* Nb3Ta2W3 (Immm): DFT (r2SCAN) theoretical band gap with spin-orbit coupling 0.00 eV
* Au2Ba6Pt (P2_1/c): DFT (r2SCAN) theoretical band gap with spin-orbit coupling 0.00 eV
* Ba2Pt5Si (I4mm): DFT (r2SCAN) theoretical band gap with spin-orbit coupling 0.00 eV
* Ba2NiPPt6 (R-3m): DFT (r2SCAN) theoretical band gap with spin-orbit coupling 0.00 eV
* Pd6PtZn (Fm-3m): DFT (r2SCAN) theoretical band gap with spin-orbit coupling 0.00 eV
* FeLi4NbO12Te2 (P1): hybrid DFT (HSE06) theoretical band gap with spin-orbit coupling 3.40 eV
* AgCoTe2 (R-3m): hybrid DFT (HSE06) theoretical band gap with spin-orbit coupling 0.00 eV
* Ag4Se2Te3 (C2/m): hybrid DFT (HSE06) theoretical band gap with spin-orbit coupling 0.00 eV
* AuBa2Te3 (Cmcm): hybrid DFT (HSE06) theoretical band gap with spin-orbit coupling 0.00 eV
* AuSc2Sn (P2_1/m): DFT (r2SCAN) theoretical band gap with spin-orbit coupling 0.00 eV
* FrHPo (Amm2): hybrid DFT (HSE06) theoretical band gap with spin-orbit coupling 0.00 eV
* CmIn (P4/mmm): DFT (r2SCAN) theoretical band gap with spin-orbit coupling 0.00 eV
* AcAs2Au2K (P-3m1): hybrid DFT (HSE06) theoretical band gap with spin-orbit coupling 0.10 eV
* AgHfZn2 (Cmcm): DFT (r2SCAN) theoretical band gap with spin-orbit coupling 0.00 eV
* AgAuSc3 (Cmcm): DFT (r2SCAN) theoretical band gap with spin-orbit coupling 0.00 eV
* Ba6Pt2Ag (R3): DFT (r2SCAN) theoretical band gap with spin-orbit coupling 0.00 eV
* CoCuGa2Ir2Ti2 (P-4m2): DFT (r2SCAN) theoretical band gap with spin-orbit coupling 0.00 eV
* YbAg2 (Imma): DFT (r2SCAN) theoretical band gap with spin-orbit coupling 0.00 eV
* Am3Bi (P6_3/mmc): r2SCAN+rVV10 theoretical band gap with spin-orbit coupling 0.00 eV
* AgAu2In3SrY2 (Amm2): DFT (r2SCAN) theoretical band gap with spin-orbit coupling 0.00 eV
* CuFePt (P2_1/m): DFT (r2SCAN) theoretical band gap with spin-orbit coupling 0.00 eV
* AlBiSe2 (R-3m): hybrid DFT (HSE06) theoretical band gap with spin-orbit coupling 0.00 eV
* AsNiSb (P2/m): hybrid DFT (HSE06) theoretical band gap with spin-orbit coupling 0.00 eV
* 1T-Ta2CS2 (P-3m1): hybrid DFT (HSE06) theoretical band gap with spin-orbit coupling 0.00 eV
* YMg14Sn (Amm2): DFT (r2SCAN) theoretical band gap with spin-orbit coupling 0.00 eV
* AuP3 (Pmmn): hybrid DFT (HSE06) theoretical band gap with spin-orbit coupling 0.00 eV
* Hf2RuAu3 (P4mm): DFT (r2SCAN) theoretical band gap with spin-orbit coupling 0.00 eV
* Au3Ca2 (Immm): DFT (r2SCAN) theoretical band gap with spin-orbit coupling 0.00 eV
* PtTiV2 (Ama2): DFT (r2SCAN) theoretical band gap with spin-orbit coupling 0.00 eV
* BiN2STi4 (P-6m2): DFT (r2SCAN) theoretical band gap with spin-orbit coupling 0.00 eV
* NaLaNb4O12 (I4/mmm): hybrid DFT (HSE06) theoretical band gap with spin-orbit coupling 2.83 eV
* Pd5Te7 (C2/m): DFT (r2SCAN) theoretical band gap with spin-orbit coupling 0.00 eV